* CoRhZrTe6 in C2/m: r2SCAN+rVV10 crystal density 7.26 g/cm^3, decomposition energy ΔEd (compound minus competing phases) 44 meV atom⁻¹, cohesion energy 4.07 eV/atom, DOS at EF 0.39 per eV per atom